DFT results

half-Heusler LuPtSb in F-43m | r²SCAN | lattice thermal conductivity enhancement on isotopic purification at 300 K (r2SCAN) 0.5 %